DFT results

HfZrLiZn [P4mm] | DFT-r2SCAN | ab-plane ρ × λ 12.56 10⁻¹⁶ Ω m² | (ρλ)_c 11.29 10⁻¹⁶ Ω m²
LiZn2GaCd [I-4m2] | DFT-PBEsol (remark: without LO-TO splitting) | ω_max(Γ) 241 1/cm
Mo6IrCu [P4/mmm] | DFT-HSE06 | calculated energy band gap 0.00 eV
AuSnSb2 [Cmmm], 2 GPa | DFT-PBEsol | distance from Au to its farthest first-shell neighbor 2.919 Å | ΔV/V -2.614 %